With GGA-PBEsol, we obtain for NiCo3Si2 (space group Pmn21) a density of states within about 0.4 eV of the Fermi level of 0.815 states/eV per atom, a spin polarisation near the Fermi level of -17.11 % and a largest spin moment on one atom of 0.516 μB.